monoclinic HfO<sub>2</sub> in P2<sub>1</sub>/c, #14, Y-Nb pair (Y<sub>Hf</sub>–Nb<sub>Hf</sub>), charge -1, spin 1/2, about C1 symmetry, nucleus: Y with 7 O at 2.17 to 2.36 Å, part of the defect, 3.3 Å from the atom with the most spin by r2SCAN on HSE06 geometries → integrated spin magnetization in the atom's Voronoi volume 0.000 electrons